Simulation summary

Ag2CuTaTe4 (P-42m) by r2SCAN+rVV10 -> E_f -0.25 eV per atom
KBS2 (R-3c), (10-11) surface by r2SCAN -> specific surface energy 0.19 J m-2
Mn5Ga2Al (I4/mmm) by r2SCAN -> volume per atom 14.0 Å3/atom
Co3B (tricobalt boride) (Pnma) by r2SCAN -> E_f -0.11 eV per atom
ordered Cd0.8Zn0.2S (P6_3mc) by r2SCAN -> E_f -0.82 eV per atom
Mg2CdZnS4 (Pmn2_1) by HSE06 -> calculated band gap Eg 3.55 eV
AgIn2AlSb2Te2 (P-4m2), neutral Te vacancy, Te-rich by r2SCAN+rVV10 -> formation energy E_f 2.21 eV
In31PSe32S16 (Cm) by HSEsol -> calculated Eg^SOC 1.70 eV, volumetric mass density 4.21 g/cm³, signed distance to the hull of all other phases (positive above) 74 meV atom⁻¹
ErBi15Nb16O64 (P1) by HSE06 (remark: 4f levels left out) -> calculated band gap Eg 3.84 eV
Sr4Ta2Nb4O13 (I4/mmm), (001) surface by r2SCAN -> specific surface energy 0.74 J m-2
Pb3Nb4O13 (R3m) by HSE06 -> calculated band gap Eg 3.94 eV [lab value: Pb3Nb4O13 (phase not stated): band gap = 2.95 eV]
Zr3Pd4 (R-3) by r2SCAN -> E_f -0.72 eV per atom
Al2SiTe (I-42d) by r2SCAN+rVV10 -> magnetic moment 0.00 μ_B/atom
NaTc3As2 (C2/m) by r2SCAN -> calculated band gap Eg 0.00 eV
Li4Cr2Ti3V3O16 (Cm) by r2SCAN+U -> E_f -2.71 eV per atom
ordered MgTe0.8S0.2 (I-4m2), (1 0 1) surface plane by r2SCAN+rVV10 -> specific surface energy 0.56 J m-2
(SF6)(SeF6)7 (R-3) by HSE06+D3 -> E_f -1.73 eV per atom
beta-gallium mononitride, (1 1 0) surface plane by RPBE (remark: on (110), O next to Ga, H to N) -> dissociative chemisorption energy of H2O with fragments on neighbouring sites at the RPBE level -1.64 eV
Ti4TaIr3 (Im-3m), (1 1 0) surface plane by r2SCAN -> specific surface energy 2.31 J m-2
NaSmTe2 (R-3m) by derived from HSE06, and from the study of doping limits (r2SCAN+rVV10, against HSE06's band edges) -> separation of the n-type and p-type Fermi-level pinning energies 2.14 eV
Ba5Yb8Zn4O21 (I4/m) by HSE06 (remark: the magnetic order is undecided) -> largest atomic magnetic moment 0.98 Bohr magnetons, Js 0.00 T, energy gain of the FM state over the most stable alternative spin configuration 0.0 meV per magnetic atom
Ag16MnGe7O24 (P1) by HSE06 -> E_f -0.85 eV per atom
BaSr7Ti8O24 (Pm-3m) by r2SCAN -> modulus of elasticity in shear 120 GPa, elastic modulus (E) 298 GPa
Re2FeSi (Imm2), (001) surface by r2SCAN -> specific surface energy 2.54 J m-2